Compound; System; Functional; Remark; Ga 2p3/2 BE (vs. E_vac of the adsorbate-free surface, one-point calibration to experiment) [eV]
bare a-InGaZnO4; "surface Ga atom (bonded to 3 O, and to Cl of the adsorbate; 1.9 Å below the adsorbate-free surface's top heavy atom) beside reacted BCl3 (split into BCl2 (on O and Zn) and Cl (on Ga)), adsorbed at an areal density of 0.86/nm²"; HSE06 ΔSCF on r2SCAN+rVV10 geometries; "its lab check passed, but had no case like this; one small patch, and a learned potential made the glass; its calibration, in a metal, may not carry over; other products may be lower"; 1123.44